gaseous SnMe3(OCH2CF3), name: trimethyl(2,2,2-trifluoroethoxo)tin by binary-encounter-Bethe (BEB) theory on Hartree-Fock orbitals with an ωB97M-V threshold (remark: not checked against measurements) -> maximum total ionisation cross section by electron impact 19.6 Å², electron energy at the ionization cross section maximum 86 eV
gaseous ZrF4(NCMe), name: (acetonitrile)tetrafluorozirconium by binary-encounter-Bethe (BEB) theory on Hartree-Fock orbitals with an ωB97M-V threshold (remark: not checked against measurements; its ionization threshold is unsure; Hartree-Fock's electronic state may differ from DFT's) -> maximum total ionisation cross section by electron impact 12.4 Å², electron energy at the ionization cross section maximum 106 eV
gaseous W(CO)2, name: dicarbonyltungsten by binary-encounter-Bethe (BEB) theory on Hartree-Fock orbitals with an ωB97M-V threshold (remark: not checked against measurements; Hartree-Fock's electronic state may differ from DFT's) -> maximum total ionisation cross section by electron impact 11.6 Å², electron energy at the ionization cross section maximum 76 eV
gaseous TaI5, name: tantalum pentaiodide by binary-encounter-Bethe (BEB) theory on Hartree-Fock orbitals with an ωB97M-V threshold (remark: not checked against measurements; its ionization threshold is unsure; Hartree-Fock's electronic state may differ from DFT's) -> maximum total ionisation cross section by electron impact 29.7 Å², electron energy at the ionization cross section maximum 55 eV
gaseous SnMe2(tBu), name: (tert-butyl)dimethyltin by binary-encounter-Bethe (BEB) theory on Hartree-Fock orbitals with an ωB97M-V threshold (remark: not checked against measurements) -> maximum total ionisation cross section by electron impact 21.0 Å², electron energy at the ionization cross section maximum 68 eV
gaseous CoHCl, name: chlorohydridocobalt by binary-encounter-Bethe (BEB) theory on Hartree-Fock orbitals with an ωB97M-V threshold (remark: not checked against measurements; Hartree-Fock's electronic state may differ from DFT's) -> maximum total ionisation cross section by electron impact 6.79 Å², electron energy at the ionization cross section maximum 71 eV
gaseous Ti(CH2SiMe3)Cl3, name: trichloro(trimethylsilylmethyl)titanium by binary-encounter-Bethe (BEB) theory on Hartree-Fock orbitals with an ωB97M-V threshold (remark: not checked against measurements; Hartree-Fock's electronic state may differ from DFT's) -> maximum total ionisation cross section by electron impact 25.7 Å², electron energy at the ionization cross section maximum 73 eV
gaseous ZnEt2(thf), name: diethyl(tetrahydrofuran)zinc by binary-encounter-Bethe (BEB) theory on Hartree-Fock orbitals with an ωB97M-V threshold (remark: not checked against measurements) -> maximum total ionisation cross section by electron impact 25.4 Å², electron energy at the ionization cross section maximum 78 eV
gaseous BBr3, name: boron tribromide by binary-encounter-Bethe (BEB) theory on Hartree-Fock orbitals with an ωB97M-V threshold (remark: not checked against measurements) -> maximum total ionisation cross section by electron impact 12.9 Å², electron energy at the ionization cross section maximum 64 eV
gaseous MgCl(NHtBu), name: (tert-butylamido)chloromagnesium by binary-encounter-Bethe (BEB) theory on Hartree-Fock orbitals with an ωB97M-V threshold (remark: not checked against measurements) -> maximum total ionisation cross section by electron impact 18.5 Å², electron energy at the ionization cross section maximum 72 eV
gaseous OsO2Cl2, name: dichlorodioxoosmium by binary-encounter-Bethe (BEB) theory on Hartree-Fock orbitals with an ωB97M-V threshold (remark: not checked against measurements; Hartree-Fock's electronic state may differ from DFT's) -> maximum total ionisation cross section by electron impact 12.0 Å², electron energy at the ionization cross section maximum 85 eV
gaseous Si2H3, name: disilenyl radical by binary-encounter-Bethe (BEB) theory on Hartree-Fock orbitals with an ωB97M-V threshold -> maximum total ionisation cross section by electron impact 9.03 Å²
gaseous BEt2Cl, name: chlorodiethylborane by binary-encounter-Bethe (BEB) theory on Hartree-Fock orbitals with an ωB97M-V threshold (remark: not checked against measurements) -> maximum total ionisation cross section by electron impact 15.8 Å², electron energy at the ionization cross section maximum 74 eV
gaseous ZrCl3(NC4H8), name: trichloro(pyrrolidino)zirconium by binary-encounter-Bethe (BEB) theory on Hartree-Fock orbitals with an ωB97M-V threshold (remark: not checked against measurements; Hartree-Fock's electronic state may differ from DFT's) -> maximum total ionisation cross section by electron impact 23.9 Å², electron energy at the ionization cross section maximum 76 eV
gaseous Ru(CO)2(N2), name: dicarbonyl(dinitrogen)ruthenium by binary-encounter-Bethe (BEB) theory on Hartree-Fock orbitals with an ωB97M-V threshold (remark: not checked against measurements; Hartree-Fock's electronic state may differ from DFT's) -> maximum total ionisation cross section by electron impact 14.0 Å², electron energy at the ionization cross section maximum 87 eV
gaseous As(NH2)2, name: diamidoarsenic by binary-encounter-Bethe (BEB) theory on Hartree-Fock orbitals with an ωB97M-V threshold (remark: not checked against measurements) -> maximum total ionisation cross section by electron impact 9.10 Å², electron energy at the ionization cross section maximum 69 eV